Computed values

Pd5Si2F2 (P1); DFT-r2SCAN; density: 7.25 g/cm³; formation energy with respect to competing phases: 99 meV per atom; E_coh per atom: 4.76 eV per atom; total DOS at the Fermi energy: 0.27 per eV per atom
GeSe2 (C2/m, #12), NSP calculation; r2SCAN+rVV10; theoretical Eg^dir: 0.52 eV; vs measured: GeSe2 (P21/c): band gap = 2.5 eV (crystalline)
Sc2CuTe2F4 (Pmma, #51); DFT-r2SCAN; formation enthalpy: -2.8 eV per atom
(10-1) VCs8As14O3F surface (P1, #1); r2SCAN+rVV10 (remark: perhaps lowered by a distortion); surface energy γ: 0.2 J/m2
YVCo3 (Pmmn); DFT-r2SCAN; formation enthalpy: -0.1 eV per atom
Nb4Ge3 (I4/mcm); DFT-r2SCAN; magnetic moment per atom: 0.0 μB per atom
1T-MnTe2 (P-3m1); HSE06+D3; theoretical band gap: 0.0 eV
Cr5C2Se (Cmmm); DFT-r2SCAN (remark: the magnetic order is undecided); magnetic moment per atom: 0.3 μB per atom
(01-12) SnAlPtIrZr2Li2 surface (R3m, #160); DFT-r2SCAN (remark: may be polar); surface energy γ: 1.6 J/m2
InCsPo2 (I4/mcm, #140); r2SCAN+rVV10; magnetic moment per atom: 0.0 μB per atom
ZrErSbO5 (Pbcn, #60); r2SCAN+rVV10; density: 7.06 g/cm³; formation energy with respect to competing phases: 36 meV per atom
GaKTe2 (I4/mcm, #140); DFT-r2SCAN; bulk modulus B: 21 GPa
WCu3O5 (Pmmm, #47); r2SCAN+U; formation enthalpy: -1.2 eV per atom
Sn5In2V3 (P4/mbm, #127); DFT-r2SCAN; density: 7.39 g/cm³; formation energy with respect to competing phases: 35 meV per atom; E_coh per atom: 3.56 eV per atom; total DOS at the Fermi energy: 0.33 per eV per atom
TaCoNaO4 (P21/c, #14); r2SCAN+U; density: 6.93 g/cm³; formation energy with respect to competing phases: 40 meV per atom
Nb12CrO10 (I4mm, #107); DFT-r2SCAN (remark: the magnetic order is undecided); maximum local magnetic moment: 1.43 μ_B; magnetization: 0.00 T; magnitude of the spin polarization at the Fermi level: 0.00 %
Ni3WP5 (R3m, #160); r2SCAN+rVV10; formation enthalpy: -0.4 eV per atom
Mg2In (Cmmm); DFT-r2SCAN; magnetic moment per atom: 0.0 μB per atom
Mn3Co4Ge (I4/mmm); DFT-r2SCAN; magnetic moment per atom: 1.6 μB per atom
SnF2 (C2/c, #15), NSP calculation; r2SCAN+rVV10; formation enthalpy: -2.4 eV per atom; vs measured: SnF2 (monoclinic, C2/c): formation enthalpy = -649 kJ/mol
AuCdS2 (C2/m, #12); DFT-r2SCAN; V/N: 22 Å³/atom
RuZrP2 (P63/mmc, #194); r2SCAN+rVV10 (remark: the magnetic order is undecided); magnetic moment per atom: 0.0 μB per atom
YMo2N5 (C2); DFT-r2SCAN; magnetic moment per atom: 0.0 μB per atom
Fe2CuGeC2O4F12 (C2/m, #12); DFT-HSE06; theoretical Eg^dir: 4.46 eV
Cu2MgGeSe4 (Pmn21), (010) surface; r2SCAN+rVV10; VBM depth below vacuum: 5.1 eV
BaAl2Ge (Pmmn); DFT-r2SCAN; density: 4.39 g/cm³; formation energy with respect to competing phases: 51 meV per atom; E_coh per atom: 3.68 eV per atom; total DOS at the Fermi energy: 0.31 per eV per atom
Sb2Po2Se (R-3m, #166); HSE06 with spin-orbit coupling; energy gap Eg from HSE06 with spin-orbit interaction: 0.00 eV; E_inv (HSE06, negative for inverted bands): -0.85 eV
TaMnN (P4/nmm, #129); PBEsol+DMFT at 600 K, paramagnetic; DMFT mass renormalization: 3.96; coefficient of the T-linear electronic heat capacity per formula unit in DMFT: 64.4 mJ/(mol K²); instantaneous local moment (DFT+DMFT): 2.57 μ_B; DMFT persistent local moment: 1.79 μ_B; DMFT gap in the paramagnetic phase: 0.0 eV
Al9Mn2 (P21/c, #14); DFT-r2SCAN; theoretical band gap: 0.0 eV
Cu2PdNi2 (I4/mmm, #139); DFT-r2SCAN; shear modulus G: 65 GPa; Young's modulus: 174 GPa
MnS2 (Pnnm, #58); r2SCAN+rVV10; formation enthalpy: -0.7 eV per atom; vs measured: MnS2 (hauerite, Pa-3): formation enthalpy = -223.8 kJ/mol (298 K)
GaCuO3 (Ibca, #73); DFT-r2SCAN; formation enthalpy: -1.3 eV per atom